DFT results

Formula & Symmetry & Method & Result & experimental value \\
\hline
K$_3$SrF$_5$ & #8 & DFT-r2SCAN & density 2.74 g/cm³; energy above competing phases 89 meV/atom; cohesive energy 4.25 eV/atom & - \\
Sc$_2$Te$_2$Se & #70 & r2SCAN+rVV10 & density 5.09 g/cm³; energy above competing phases 10 meV/atom; cohesive energy 4.84 eV/atom & - \\
InTiO3 & P21/c & r2SCAN+U & density 5.07 g/cm³; energy above competing phases 20 meV/atom & - \\
SrY$_2$NiO$_5$ & #57 & r2SCAN+U & density 5.30 g/cm³; energy above competing phases 120 meV/atom & - \\
Cu$_2$NiWO$_5$ & #2 & r2SCAN+U & density 7.06 g/cm³; energy above competing phases 57 meV/atom & - \\
MgAl$_2$O$_4$ & #11 & DFT-r2SCAN & density 2.80 g/cm³; cohesive energy 6.05 eV/atom & MgAl2O4 (Fd-3m): density 3.6 g/cm³, cohesive energy 6.101 eV per atom \\
Sn4As2Se & Cmcm & r2SCAN+rVV10 & density 6.52 g/cm³; energy above competing phases 34 meV/atom; cohesive energy 3.40 eV/atom; states at Fermi level 0.21 per eV per atom & - \\
Y2ZnGeO6 & C2 & DFT-r2SCAN & density 5.49 g/cm³; energy above competing phases 24 meV/atom; cohesive energy 5.91 eV/atom & - \\